{"compound": "diamond cubic Si", "system": "substitutional Ge atom neighboring H at an interstitial site, charge 0, spin 1/2, about C3v symmetry, nucleus: Si with 4 Si at 2.33 to 2.36 Å, 3.52 Å from the atom with the most spin, mean of 3 alike", "method": "PBEsol on HSE06 geometries", "remark": "this charge is never the stable one; probably depends on the cell's size; rough, as it's sensitive to the k-mesh; the isotropic part lacks core polarization", "Fermi-contact hyperfine coupling a for silicon-29 [MHz]": -6.43, "²⁹Si dipolar hyperfine coupling T (A∥ = a_iso + 2T) [MHz]": 0.26}